Computed values

r2SCAN+rVV10//rev-vdW-DF2 run on the reaction Ru(CH2CHCHCH2)(PhEt)* → Ru(cyclo[C(CH2CH2)CHCHCHCHCH])(CH2CHCHCH2)* + H* on Ru(10-15), PhEt: ethylbenzene (remark: the same calculation in rev-vdW-DF2 missed its lab check; DFT didn't follow the whole path; further bonds break past the saddle) finished: forward activation barrier from the adsorbed reactant = 0.69 eV, TS energy vs. gas-phase reactant = -4.39 eV
RPBE//rev-vdW-DF2 run on reaction Ir(Me-amd)(CO)2* → Ir(CH3NC(CH3)NCH2)(CO)2* + H* on Ir(111), Me-amd: N,N'-dimethylacetamidinate (remark: the barrier may be too low, as DFT didn't follow the whole path) finished: forward activation barrier from the adsorbed reactant = 1.27 eV, TS energy vs. gas-phase reactant = -0.19 eV